Simulation summary

Within MACE-MPA-0 (machine-learned potential), Sr2RuSnO6 in Fm-3m is found to have a B0 of 145 GPa.
Within SevenNet-l3i5 (machine-learned potential), Al1 Ga1 In1 N3 in I4mm is found to have a B0 of 173 GPa.
Within PET-OMat-S (machine-learned potential), Co1 Ge1 Pt1 Si1 in P4mm is found to have a B0 of 174 GPa.
O9 Sn1 Sr3 Zr2 in P4/mmm was studied in rigid-ion Morse (force field), where its B0 equals 173 GPa.
ordered Ta0.5Nb0.5P in Imm2 was studied in PET-MAD-S 1.6 (machine-learned potential), where its B0 equals 170 GPa.
ZrTa3Si2 in Pmc21 was studied in PET-MAD-S 1.6 (machine-learned potential), where its B0 equals 162 GPa.
Within DFT (PBEsol), Al1 As1 P1 Sc1 in Pmn21 is found to have a B0 of 67 GPa.
B12 Ge1 La1 in P4/mmm was studied in MACE-MPA-0 (machine-learned potential), where its B0 equals 190 GPa.
Within DFT (PBE), Nb1 Si2 Ti1 in Pmmm is found to have a B0 of 147 GPa.
ordered Hg0.2Cd0.8S0.6Se0.4 in R3m was studied in MACE-MPA-0 (machine-learned potential), where its B0 equals 45 GPa.
Ge1 Hf1 O4 in Cmmm was studied in SevenNet-0 (machine-learned potential), where its B0 equals 206 GPa. In experiments on Ge1 Hf1 O4 (I41/a), the bulk modulus is 242 GPa.
Within MACE-MPA-0 (machine-learned potential), Fe2 Mn1 Ni9 in Cmmm is found to have a B0 of 204 GPa.
Ag1 Li1 Te1 in F-43m was studied in PBE+D3(BJ), where its B0 equals 45 GPa.
Al1 Cu1 in R-3m was studied in SevenNet-0 (machine-learned potential), where its B0 equals 109 GPa.
Pd3Hg in Pm-3m was studied in revPBE, where its B0 equals 132 GPa.
C1 Si1 in Imm2 was studied in GFN1-xTB (tight binding), where its B0 equals 183 GPa. Measurements on C1 Si1 (3C, F-43m) find a bulk modulus of 227 GPa (Raman).